First-principles data

| Compound | Symmetry | Method | Remark | Result |
|---|---|---|---|---|
| NaPbIrH6 | P3m1 | DFT-r2SCAN | - | hole mass (harmonic mean over directions) 1.380 m_e |
| Mg6S5Se | C2/m, No. 12 | BEEF-vdW | doubtful | hole mass (harmonic mean over directions) 0.510 m_e |
| SnGeSiO6 | P312, No. 149 | DFT-r2SCAN | doubtful | hole mass (harmonic mean over directions) 2.989 m_e |
| K2YScTe4 | P2/m, No. 10 | DFT-PBEsol | - | hole mass (harmonic mean over directions) 0.289 m_e; shear modulus (Hill average) 18.92 GPa; Young's modulus (Hill average) 47.25 GPa; Poisson's ratio (Hill average) 0.249; longitudinal speed of sound in a polycrystal 3.523 km/s; transverse speed of sound in a polycrystal 2.037 km/s |
| TiSiC2 | P63mc, No. 186 | DFT-PBEsol | - | hole mass (harmonic mean over directions) 0.735 m_e; shear modulus (Hill average) 76.10 GPa; Young's modulus (Hill average) 200.9 GPa; elastic constant C11 342.8 GPa; elastic constant C12 124.7 GPa |
| YInBr6 | C2, No. 5 | SCAN+rVV10 | doubtful | hole mass (harmonic mean over directions) 1.516 m_e |
| BiAg2GaS4 | I-4, No. 82 | MS-B86bl | - | hole mass (harmonic mean over directions) 0.763 m_e |
| In2Te5 | C2/m, No. 12 | r2SCAN+D3(BJ) | doubtful | hole mass (harmonic mean over directions) 0.304 m_e |